Calculations on Ag1 Cd1 Y2 (#123) ((001) plane strained biaxially by +2.4%, remaining dimensions unchanged) with HSE yield a calculated band gap of 0.00 eV.
With LDA (VWN), we obtain for Ca1 Ni1 Si2 (#166) a density of states within about 0.2 eV of the Fermi level of 0.300 states/eV per atom and a mean Fermi velocity of 6.805 10⁵ m/s.